Calculated properties

Within ωB97M-V/SMD//B3LYP-D4, the first intermediate in the aqueous cleavage of the W-O bond of WO2(OH)-OWO2OH (a cluster model of WO3) by HF2⁻ (3 further explicit waters, etchant at 1 mol/L, a path on which the metal first binds the new group; at this point: with the bond whole and a new group other than water on the metal) is found to have a Wiberg bond index of the W–O bond to the leaving group of 0.85. the second intermediate in the aqueous cleavage of the W-O bond of WO2(OH)-OWO2OH (a cluster model of WO3) by two HF (3 further explicit waters, etchant at 1 mol/L, its parts already together, a path on which the metal first binds the new group; at this point: with the bond whole and a new group other than water on the metal) was studied in ωB97M-V/SMD//B3LYP-D4, where its Wiberg bond index of the W–O bond to the leaving group equals 0.27.